formula	symmetry	system	theory	remark	result
Tl$_6$AlGaPtO$_8$	F$\bar{4}$3m	-	DFT (r2SCAN)	-	density 10.02 g/cm³; mean distance to the nearest neighbour 2.071 Å; lattice constant a 10.29 Å; mean distance from the Tl site to its 5 nearest neighbours 2.419 Å
TiCuB	R$\bar{3}$m	-	PET-OMat-S (machine-learned potential)	-	shear modulus (Hill average) 75.25 GPa; Young's modulus (Hill average) 192.9 GPa; energy relative to the P-3m1 structure 4.55 meV/atom; Poisson's ratio (Hill average) 0.282; longitudinal speed of sound in a polycrystal 6.555 km/s; transverse speed of sound in a polycrystal 3.613 km/s
InGa7Se7S	P3m1	at 6 GPa	DFT (LDA)	-	mean electron effective mass 0.33 m_e
Li$_2$Ba$_2$AsBi	Ama2	-	PET-OMAD-S (machine-learned potential)	-	formation energy -0.9 eV/atom
In3Ga4AlSb8	Pm	-	DFT (r2SCAN)	-	calculated band gap 0.0 eV
GaAl$_3$BP$_5$	R3m	under biaxial strain of +0.5% in the (10$\bar{1}$0) plane	PET-MAD-S 1.6 (machine-learned potential)	-	energy relative to the unstrained cell 0.645 meV/atom; mean in-plane stress, positive in tension 1.026 GPa
MgTaCo2	Fm-3m	-	DFT (LDA)	doubtful	formation energy -0.2 eV/atom
CdBiAsO$_5$	P$\bar{1}$	under biaxial strain of +3% in the (001) plane	DFT (LDA)	-	calculated band gap 3.0 eV
Y$_3$AsOS$_2$	C2/m	-	MACE-MPA-0 (machine-learned potential)	-	formation energy -2.2 eV/atom
Fe2As2N3Br3	P1	-	DFT (r2SCAN)	doubtful: it includes the strain energy of another functional's geometry	formation energy 0.0 eV/atom
Ca$_2$PdCuP$_2$	P$\bar{6}$m2	under biaxial strain of -1% in the (0001) plane	OFR2	-	volume 19 Å³/atom
Fe5Sn	P-3m1	-1.5% biaxial strain in the (0001) plane	DFT-PBEsol	doubtful	energy relative to the unstrained cell 7.043 meV/atom
Eu$_2$MgH$_6$	P$\bar{3}$m1	-	HSEsol	-	largest spin moment on one atom 6.711 μB
C$_6$F$_4$I$_2$	P2$_1$/c	under biaxial strain of +1% in the (001) plane	rVV10	-	mean electron effective mass 0.63 m_e
ordered In$_{0.25}$Ga$_{0.5}$Al$_{0.25}$As	Pm	uniaxially strained by +1.5% along [100]	DFT-PBEsol	-	volume 24 Å³/atom
Cs$_2$AgRhCl$_6$	Fm$\bar{3}$m	-	DFT-PBEsol	-	median energy of the optical transitions 3.460 eV
AlB2-type CrB$_2$	P6/mmm	under biaxial strain of +1% in the (0001) plane	DFT (LDA)	-	net magnetic moment 0.0 μB/atom
In3Ga4BN8	P3m1	-	DFT-PBEsol	-	mean electron effective mass 0.10 m_e
BaNa$_4$Y$_4$	I4/mmm	-	hybrid DFT (HSE06)	-	formation energy 0.4 eV/atom
Fe$_3$C$_2$	Cmcm	-	DFT (LDA)	-	density of states within about 0.2 eV of the Fermi level 0.664 states/eV per atom; spin polarisation near the Fermi level -51.77 %; largest spin moment on one atom 1.588 μB
Ba$_5$TaSb$_3$O$_{15}$	P3m1	-	MACE-MPA-0 (machine-learned potential)	-	volume 15 Å³/atom
SnSi$_8$C	R3m	uniaxially strained by -0.8% along [11$\bar{2}$0]	DFT-PBEsol	-	density of states within about 0.2 eV of the Fermi level 0.113 states/eV per atom; energy relative to the unstrained cell 0.464 meV/atom; uniaxial stress, positive in tension -0.981 GPa
La2MnFeO6	R-3	-	DFT-PBEsol	-	net magnetic moment 0.7 μB/atom
Mg$_4$CuGa	I422	under 4 GPa pressure	hybrid DFT (HSE06)	-	calculated band gap 0.0 eV